Computed values

When a (11-20)-oriented surface of rhombohedral ordered Mg0.2Zn0.8S0.2Se0.8 (R3m) (film 6.0 angstroms in thickness) is calculated with GGA-PBEsol, the ionization energy is 5.77 eV.
We ran GGA-PBE on a (100)-oriented surface of orthorhombic ordered Hf0.5Zr0.5O2 (Pmmn) (film 7.2 angstroms in thickness) and found that its ionization energy is 5.92 eV.
We ran HSE06@PBE on the (001) surface of Mg2ZnO3 (Immm) (9.1 Å film) and found that its ionization energy is 5.79 eV.
We ran GGA-PBEsol on a (10-10)-oriented surface of 2H-aluminum phosphide (film 16.7 angstroms in thickness) and found that its ionization energy is 5.69 eV.